DFT results

zincite (zinc oxide), S substitutional on O, charge +1, spin 1/2, about C1 symmetry, nucleus: Zn with 3 O at 1.93 to 1.94 Å and 1 S at 2.28 Å, 2.28 Å from the atom with the most spin, the higher in isotropic coupling's size of 2 such; DFT-HSE06 (remark: this charge is never the stable one; not fully relaxed; probably depends on the cell's size; sensitive to the k-mesh; the isotropic part lacks core polarization); ⁶⁷Zn Fermi contact parameter a -27.0 MHz; ⁶⁷Zn anisotropic hyperfine constant b (A∥ = a + 2b) 4.74 MHz
diamond cubic silicon (Fd$\bar{3}$m), substitutional Zn paired with substitutional Bi, charge 0, spin 1/2, about Cs symmetry, nucleus: Zn with 3 Si at 2.33 to 2.44 Å and 1 Bi at 2.66 Å, part of the defect, 2.44 Å from the atom with the most spin; DD-PBE0 on HSE06 geometries (remark: probably depends on the cell's size; the isotropic part lacks core polarization); ⁶⁷Zn Fermi contact parameter a -14.1 MHz; ⁶⁷Zn anisotropic hyperfine constant b (A∥ = a + 2b) 8.65 MHz
InGaZnO$_4$ (IGZO) (P2/m), Os substitutional on Ga, Ga and Zn ordered in rows, charge 0, spin 3/2, about Cs symmetry, nucleus: Zn with 4 O at 1.96 to 2.01 Å, 3.54 Å from the atom with the most spin, mean of 2 alike; DFT-HSE06 (remark: the isotropic part lacks core polarization); ⁶⁷Zn Fermi contact parameter a 3.49 MHz; ⁶⁷Zn anisotropic hyperfine constant b (A∥ = a + 2b) 0.25 MHz
2H-aluminum nitride, Zn substitutional on Al paired with a Li substitutional on Al, charge -1, spin 1, about Cs symmetry, nucleus: Zn with 4 N at 1.98 to 2.04 Å, part of the defect, 3.16 Å from the atom with the most spin; DD-PBE0 on HSE06 geometries (remark: the isotropic part lacks core polarization); ⁶⁷Zn Fermi contact parameter a -11.6 MHz; ⁶⁷Zn anisotropic hyperfine constant b (A∥ = a + 2b) -1.78 MHz
wurtzite gallium nitride (P6$_3$mc), N vacancy paired with a Zn substitutional on Ga, charge +1, spin 1/2, about Cs symmetry, nucleus: Zn with 3 N at 1.95 to 1.96 Å, part of the defect, 3.5 Å from the atom with the most spin; DFT-HSE06 (remark: this charge is never the stable one; the isotropic part lacks core polarization); ⁶⁷Zn Fermi contact parameter a -3.73 MHz; ⁶⁷Zn anisotropic hyperfine constant b (A∥ = a + 2b) 3.31 MHz
β-gallium oxide (C2/m), Zn substitutional on Ga paired with an In substitutional on Ga, charge 0, spin 1/2, on the Ga site with 4 O at a mean 1.84 Å and the Ga site with 6 O at a mean 2.00 Å, about Cs symmetry, nucleus: Zn with 4 O at 1.88 to 2.02 Å, part of the defect, 2.02 Å from the atom with the most spin; r²SCAN on HSE06 geometries (remark: the isotropic part lacks core polarization); ⁶⁷Zn Fermi contact parameter a -26.4 MHz; ⁶⁷Zn anisotropic hyperfine constant b (A∥ = a + 2b) 5.33 MHz
argutite (germanium dioxide), Zn substitutional on Ge, charge 0, spin 1, about Cs symmetry, nucleus: Zn with 6 O at 1.94 to 2.09 Å, part of the defect, 2.09 Å from the atom with the most spin; PBEsol on HSE06 geometries (remark: another electronic state than HSE06's; the isotropic part lacks core polarization); ⁶⁷Zn Fermi contact parameter a -15.2 MHz; ⁶⁷Zn anisotropic hyperfine constant b (A∥ = a + 2b) 5.85 MHz
bixbyite In2O3 (Ia-3), Zn on In's site next to Zn on In's site, charge -1, spin 1/2, on the In site with 6 O at a mean 2.18 Å and the In site with 6 O at a mean 2.19 Å, about C1 symmetry, nucleus: Zn with 5 O at 2.05 to 2.16 Å, part of the defect, 2.58 Å from the atom with the most spin; PBEsol on HSE06 geometries (remark: this charge is never the stable one; the isotropic part lacks core polarization); ⁶⁷Zn Fermi contact parameter a -11.1 MHz; ⁶⁷Zn anisotropic hyperfine constant b (A∥ = a + 2b) 2.39 MHz
zincblende gallium arsenide (F$\bar{4}$3m), As vacancy paired with a Zn substitutional on Ga, charge -1, spin 1/2, about Cs symmetry, nucleus: Zn with 3 As at 2.39 to 2.40 Å, part of the defect, 4.12 Å from the atom with the most spin; DFT-HSE06 (remark: this charge is never the stable one; the isotropic part lacks core polarization); ⁶⁷Zn Fermi contact parameter a -0.63 MHz; ⁶⁷Zn anisotropic hyperfine constant b (A∥ = a + 2b) 0.06 MHz